| Formula | Case | Functional | Remark | Change from the bulk in the spacing between cation layers 1 and 2 (counted from the surface, mean of both faces) [%] | Change from the bulk in the spacing between cation layers 2 and 3 (counted from the surface, mean of both faces) [%] | Change from the bulk in the spacing between cation layers 3 and 4 (counted from the surface, mean of both faces) [%] | Change from the bulk in the spacing between cation layers 4 and 5 (counted from the surface, mean of both faces) [%] |
|---|---|---|---|---|---|---|---|
| unsupported (1̄01) nanosheet comprising 8 cationic layers of m-HfO₂ (P21/c) | oxygen replaced with nitrogen on both faces, 1 × (3 out, 2 in) per face per 35 Å² cell | r2SCAN+rVV10 | not checked against measurements | -19.2 | -2.7 | 4.4 | -0.3 |